GaBP2 (P-4m2) / PET-OMAD-S (machine-learned potential) (remark: doubtful: the cell and its end members may not have kept one structure) / energy of mixing from BP and GaP in the F-43m structure: 203.3 meV/atom
GaB$_3$P$_4$ (P-43m, #215) / LDA (remark: doubtful: it includes the strain energy of another functional's geometry) / energy of mixing from BP and GaP in the F-43m structure: 208.6 meV/atom